Calculated properties

Compound	System	Method	Remark	Result
otherwise H-passivated Si(001)-(2×1) surface	band of the umbrella of GeH3 bonded to Ge (one mode per cell) at the reacting site after the step GeH4(g) → GeH3* + H* (at the two atoms of one dimer (bare Ge and bare Ge)), lateral cell size 2.4 nm²	r2SCAN+rVV10	the product may have lower forms	ω_harm 768 1/cm; harmonic band position after H → D exchange 551 1/cm
α-cristobalite SiO₂(101) surface with 4.9 single silanol groups per nm²	band of the torsion of OH bonded to Si (one mode per cell) at the reacting site after the step O-H* + Si(nPr)(OMe)3 → O-Si(nPr)(OMe)2* + MeOH, lateral cell size 1.6 nm²	GGA-PBEsol	such values missed their lab check in r2SCAN+rVV10; the product may have lower forms	ω_harm 904 1/cm